First-principles data

When hexagonal Mo3TiN4 in No. 194 is calculated with PBEsol, the ΔE_f is -0.89 eV/atom.